Calculated properties

## Pr(HF)(BF4)2F (P21/m)
r2SCAN meta-GGA results
energy separation between the two highest valence bands: 0.12 eV

## NaCa₂SbCl₈ (P2/m, No. 10)
HSE06 hybrid DFT results
computed band-gap energy: 3.86 eV

## CuTaTe₃ (Pnma, No. 62)
r²SCAN+rVV10 results
magnitude of e²qQ/h at the Ta site: 1017 MHz
position of the highest-frequency peak in the tantalum NQR spectrum: 210 MHz

## Pu₂TcIn (P4/mmm, No. 123)
r2SCAN meta-GGA results
magnitude of e²qQ/h at the In site: 272 MHz
position of the highest-frequency peak in the indium NQR spectrum: 45.3 MHz